Within HSE06, La2TaNbN4O2 [Pm, #6] (on the lattice of Y2TaNbN4O2) is found to have a computed electronic band gap of 3.08 eV. Within DD-r²SCANH, Rb2MoOCl5 [I4mm, #107] (-1% biaxial strain in the (110) plane) is found to have a computed electronic band gap of 4.58 eV.